First-principles data

HSE12s gives a (001)-cut slab of Ba<sub>2</sub>Sr<sub>2</sub>Zn (about 13 Å thick (on the ordered crystal's own axes)) a theoretical band gap of 0.00 eV.

r2SCAN+rVV10 predicts that Ga<sub>2</sub>BP<sub>2</sub>As (I-4m2) has a theoretical band gap of 0.66 eV.

hybrid DFT (HSE06) predicts that the (11-20) surface of RbGaSbH (P3m1) (4.4 Å film) has a theoretical band gap of 1.82 eV.

hybrid DFT (HSE06) predicts that the (001) facet of LiCaAs (P4/nmm) (13.7 Å film) has a theoretical band gap of 1.49 eV.

In the lab, bulk NbNi2Sn (Heusler, Fm-3m) shows a band gap of 0 eV (a metal, no gap). hybrid DFT (HSE06) predicts that the (110) surface of NbNi2Sn (Fm-3m) (10.8 Å film) has a theoretical band gap of 0.00 eV.

DFT (PBEsol) gives the (100) facet of La<sub>2</sub>PtPd<sub>2</sub> (Immm) (12.4 Å film) a theoretical band gap of 0.00 eV.

HISS gives a 2D sheet of Ti<sub>2</sub>Sn<sub>3</sub>S<sub>4</sub>Se<sub>6</sub> (Cm) (2 layers) a theoretical band gap of 1.25 eV.

DD-r2SCANH gives Ba3Hf2MnO9 (P-3m1) a theoretical band gap of 3.89 eV.